First-principles data

Formula, Space group, Functional, Computed VBM–CBM gap [eV]
BrITl, I4/mmm, r²SCAN+rVV10, 1.83
F7Li3Zn2, Cmc21, hybrid DFT (HSE06), 6.99